amorphous Al2O3 on amorphous InGaZn4O7, Ga atom (bonded to 3 O at 1.88 to 2.06 Å and 1 Zn at 2.38 Å; 1.7 Å from the defect's centre; 2.2 Å into the amorphous InGaZn4O7 from the interface) at an O vacancy (charge 0; 1.0 Å into the amorphous InGaZn4O7 from the interface) in a stack
functional: PBEsol ΔSCF on HSE06 geometries
remark: atoms' shifts narrowly missed their lab check; one small model of the interface; includes a wider rearrangement of the stack; atoms move off their sites
core-level Ga 2p binding-energy shift (relative to the mean line inside the amorphous InGaZn4O7 without the defect): -0.31 eV
initial-state part of the Ga 2p shift (relative to the mean line inside the amorphous InGaZn4O7 without the defect): 0.20 eV
final-state (screening) part of the Ga 2p shift (relative to the mean line inside the amorphous InGaZn4O7 without the defect): -0.51 eV

wurtzite aluminum nitride, Mg dopant on an Al site neighboring interstitial H (Mg_Al–H_i), charge +1, spin 1/2, about Cs symmetry, nucleus: Al with 4 N at 1.87 to 1.91 Å, 1.91 Å from the atom with the most spin, mean of 2 alike
functional: PBEsol on HSE06 geometries
remark: the isotropic part lacks core polarization
isotropic ²⁷Al hyperfine coupling a: -14.2 MHz
axial ²⁷Al hyperfine coupling b (A∥ = a + 2b): 0.38 MHz

Al(N(CH3)2)3 adsorbed on Al/Ni-terminated NiAl(110) precovered with 4.3 N(CH3)2 per nm², 1.64 nm² cell
functional: r2SCAN+rVV10//rev-vdW-DF2
remark: the same calculation in rev-vdW-DF2 missed its lab check on clean surfaces; the search may have missed a lower arrangement of the layer
adsorption energy (negative if bound): -0.71 eV

a-SiOCN (11 at.% H, Si40O40N18C10H14 supercell), reaction Si-C + CH3OH → Si-OCH3 + H-C of one molecule with one Si-C bond, at one 1.88 Å bond picked as typical, with the attacked Si bonded to 2 O, 1 N and 1 C, and the leaving C to 2 H and 2 Si at angles of 106°, 106° and 129° to the bond, at the transition state
functional: r2SCAN+rVV10
remark: the glass is a bond-switching model
Bader charge of the attacked Si: 3.14 e
Bader charge of the leaving C: -1.35 e
Bader charge of the molecule's O: -1.30 e
Bader charge of the transferred H: 0.53 e

fully OH-capped 4H-SiC(0001) surface, one OH per topmost Si, ordered monolayer of the silanetriol C6H8O3Si (O-H* + R-Si(OH)3 → O-Si(OH)2R* + H2O, R = phenyl), 3.49 molecules per nm², 2 per cell
functional: rev-vdW-DF2
remark: not checked against measurements; on the hexagonally stacked one of this polytype's two terraces; the silanes aren't cross-linked
reaction energy per molecule (from the uncoated surface and the gas, negative if favourable): -0.59 eV
reaction energy per area (from the uncoated surface and the gas, negative if favourable): -2.1 eV/nm²

monoclinic hafnium oxide [P21/c], W dopant on a Hf site neighboring interstitial H (W_Hf–H_i), net spin 1 μB at charge 0 and 2 μB at charge -1
functional: DFT (r2SCAN)
remark: from an extrapolated curve; such values missed their lab check
relaxation energy (charge -1, from the geometry of charge 0): 1.08 eV
Huang Rhys factor (charge -1, from the geometry of charge 0): 34

regular Si atom (as a self-trapping site) near the interface of HfO2/SiO2 on Si(110), 0.9 Å into the amorphous SiO2 from interface 2, the first interface of SiO2 with HfO2, at a site bonded to 4 O
functional: hybrid DFT (HSE06)
remark: one site in one model
net spin moment (charge state 0): 0.00 μB

normal spinel magnesium aluminate, W dopant on a Mg site (W_Mg)
functional: DD-RSH-CAM
remark: spin-orbit coupling matters here, and is left out; less sure for a partly filled d or f shell; the host's gap may be too wide
transition level above valence band (+4/+3): 3.01 eV
transition level below conduction band (+4/+3): 6.22 eV
transition level above valence band (+3/+2): 3.45 eV
transition level below conduction band (+3/+2): 5.79 eV
transition level above valence band (+2/+1): 5.76 eV
transition level below conduction band (+2/+1): 3.48 eV

additional F atom in a-Ru37Ta37N26, mean over cells, most stable site half filled in equilibrium with ideal F2 gas
functional: PBEsol on rescaled r2SCAN geometries
remark: not checked against measurements; a most stable site has a host atom moved to another place, and a lower one may have been missed; a learned potential made the glass
log10 of the gas pressure in bar (25 °C): -94.8
log10 of the gas pressure in bar (100 °C): -74.0
log10 of the gas pressure in bar (400 °C): -37.3

HfZrO4 [Pc], F on O's site next to W on Hf's site, polar orthorhombic phase, Hf and Zr in alternate (001) planes, charge +1, spin 1, on the O site with 2 Hf and 1 Zr at a mean 2.11 Å, about C1 symmetry, nucleus: F with 1 W at 2.14 Å, 1 Hf at 2.29 Å and 1 Zr at 2.31 Å, part of the defect, 2.14 Å from the atom with the most spin
functional: PBEsol on HSE06 geometries
remark: in a test radical the isotropic part was over 25% off the all-electron value
isotropic ¹⁹F hyperfine coupling a: 5.43 MHz
axial ¹⁹F hyperfine coupling b (A∥ = a + 2b): -11.7 MHz

diamond cubic silicon [Fd-3m], Pt substitutional neighboring a Te substitutional (Pt_Si–Te_Si), net spin 1 μB at charge +1 and 0 μB at charge 0
functional: DD-r2SCAN + one-dimensional multiphonon theory with HSE06 coupling
remark: the spin is unsure; from an extrapolated curve; other routes probably dominate; such values missed their lab check badly, and real capture can be far faster
direct multiphonon capture cross-section at 300 K (hole capture at charge 0): 4.1e-19 cm²

amorphous indium-zinc oxide (5:1 In:Zn), In atom (neighbours O at 2.14, 2.15, 2.20, 2.33 and 2.41 Å; H at 1.77 Å; nearest metal Zn at 3.06 Å; 1.77 Å from the defect) at interstitial H (charge -1; as H on metal; nearest metals In at 1.8 Å, In at 1.9 Å, In at 3.0 Å, In at 3.5 Å and Zn at 3.6 Å)
functional: HSE06 on r2SCAN geometries
remark: such values missed their lab check, which had only other elements; a learned potential made the glass; usually not the lowest form at this charge; the sign means little, as η is near 1
quadrupole coupling C_Q of ¹¹⁵In: 216 MHz
field-gradient asymmetry η: 0.98

(Ca, Nb) co-doped monoclinic HfO2 (P21/c) with 6.25% Ca and 12.5% Nb on the cation sites, stress-free, one quasi-random Hf26Nb4Ca2O64 cell
functional: HSE06 on r2SCAN+rVV10 geometries
remark: not checked against measurements
calculated band gap (counting any defect levels): 4.55 eV

adsorbate-free RuAl(110), ordered monolayer of the thiol C11H24S (R-SH → RS* + ½ H2, R = undecyl), 3.19 molecules per nm², 2 per cell
functional: rev-vdW-DF2
remark: this kind of calculation missed its lab check; r2SCAN+rVV10's magnetism here may be an artefact; such changes were mostly too negative
change in work function on coating: -1.04 eV

reaction of H3PO4 with SiF3–OSiF3 (model compound for SiO2) that cleaves the Si–O linkage in aqueous solution, 3 further explicit waters, etchant at 1 mol/L, associative path
functional: ωB97M-V/C-PCM//B3LYP-D4
remark: this method missed its lab check
Gibbs energy of the product complex relative to the separated reactants (25 °C): 34.6 kJ/mol

surface reaction Ru(PF3)5_ads → Ru(PF3)4_ads + PF3_ads on Ru(0001) with an I precoverage of 2.5 × 10¹⁴ atoms/cm², 1.59 nm² cell
functional: optB88-vdW//rev-vdW-DF2
remark: this method puts whole depositions too far uphill; an adsorbed state may be short-lived; the layer rearranges into a lower form than its reference; the layer has a lower arrangement that the search missed; the search may have missed a lower arrangement of the layer
reaction energy (each species adsorbed separately): -2.75 eV

a single Cu adatom on Al(111) with Si in a quarter of its top layer
functional: transition-state theory on PBEsol with r2SCAN+rVV10's prefactor
remark: not checked against measurements; the adatom is metastable, as it's lower once it enters or rearranges the surface; it's partly embedded in the top layer; the added element's arrangement is assumed
rate per path of hopping in the easiest direction (25 °C): 82000 s⁻¹
rate per path of hopping in the easiest direction (100 °C): 2.9e+06 s⁻¹
rate per path of hopping in the easiest direction (250 °C): 1.7e+08 s⁻¹
rate per path of hopping in the easiest direction (400 °C): 1.6e+09 s⁻¹

α-alumina, interstitial Mo (Mo_i), net spin 1 μB at charge +5 and 2 μB at charge +4
functional: DFT (r2SCAN)
remark: the same atoms are lower as another defect; an unsure charge correction; one charge would lose its carrier to a band
mass-weighted displacement ΔQ between the charge states (+5/+4): 0.94 amu^½ Å
largest displacement of an atom between the charge states (+5/+4): 0.08 Å

dissociation of adsorbed SiH2Cl2 into SiHCl2* and H* on Si-terminated NbSi2(10-12) bearing 7.8 CH3O per nm², 1.53 nm² cell
functional: RPBE//rev-vdW-DF2
remark: the surface itself rearranges; an adsorbed state may be short-lived; it may split as it lands; the saddle has no imaginary mode on a rigid slab; the layer rearranges into a higher form than its reference, and a lower one may exist; the reactant is unbound in this method, so this means little
activation barrier from the adsorbed reactant: 2.77 eV

gas-phase formation of TaH3Cl2 and AlH2(CH3) from TaH2(CH3)Cl2 and AlH3 via ligand exchange
functional: collision-limit rate theory on PW6B95-D3(BJ)//ωB97X-D3(BJ)
remark: not checked against measurements; no saddle was found, and the real rate may be far lower; the pair may be trapped as a complex
log10 of an upper bound on the rate constant in cm³ molecule⁻¹ s⁻¹ (100 °C, high-pressure limit): -9.4
log10 of an upper bound on the rate constant in cm³ molecule⁻¹ s⁻¹ (200 °C, high-pressure limit): -9.3
log10 of an upper bound on the rate constant in cm³ molecule⁻¹ s⁻¹ (300 °C, high-pressure limit): -9.3
log10 of an upper bound on the rate constant in cm³ molecule⁻¹ s⁻¹ (400 °C, high-pressure limit): -9.3

Ir(acac)(CO)2* → Ir(CH3C(O)CC(CH3)O)(CO)2* + H* on Ir(111) with 5.6 preadsorbed NH per nm², 1.61 nm² cell, acac: acetylacetonate
functional: harmonic transition-state theory on rev-vdW-DF2
remark: this method missed its lab check on clean surfaces' barriers; the layer has a lower arrangement that the search missed; the barrier may be far too high, as the path may not begin at the reactant's lowest pose; the layer rearranges into a higher form than its reference, and a lower one may exist; the search may have missed a lower arrangement of the layer; may be too fast, as any rise to the separated fragments isn't counted
log10 of the forward rate constant in s⁻¹ (200 °C): 0.5
log10 of the forward rate constant in s⁻¹ (300 °C): 2.6
log10 of the forward rate constant in s⁻¹ (400 °C): 4.1
log10 of the reaction probability per collision from the gas (300 °C, if the layer doesn't block it): 0.0

monoclinic zirconia, Nb dopant on a Zr site neighboring interstitial O (Nb_Zr–O_i), charge 0, spin 1/2, about C1 symmetry, nucleus: Zr with 8 O at 2.07 to 2.36 Å, 2.12 Å from the atom with the most spin
functional: hybrid DFT (HSE06)
remark: this charge is never the stable one
quadrupole coupling eQVzz/h of ⁹¹Zr: 26.2 MHz
field-gradient asymmetry η: 0.10
net spin on the atom (in its Voronoi cell): -0.018 electrons
net s spin on the atom (in its PAW sphere): -0.003 electrons
net p spin on the atom (in its PAW sphere): -0.001 electrons
net d spin on the atom (in its PAW sphere): -0.014 electrons

gas-phase ligand-exchange reaction (C5H5)Mo(CO)2(C3H5) + GeH4 → (C5H5)Mo(CO)2H + GeH3CH2CHCH2
functional: r2SCAN-D4//ωB97X-D3(BJ)
remark: not checked against measurements
transition-state enthalpy at 298 K (relative to the separated reactants, singlet path, step 1 of 2): 150.2 kJ/mol

amorphous sp²-bonded BN, reaction B-N + HCl → B-Cl + H-N of one molecule with one B-N bond, at one 1.44 Å bond picked as typical, with the attacked B bonded to 3 N, and the leaving N to 3 B at angles of 110° and 119° to the bond, with the molecule beside it, before it reacts
functional: r2SCAN+rVV10
remark: the glass is a bond-switching model
distance from the attacked B to the leaving N: 1.44 Å
distance from the attacked B to the molecule's Cl: 4.07 Å
distance from the molecule's Cl to the transferred H: 1.30 Å
distance from the leaving N to the transferred H: 3.87 Å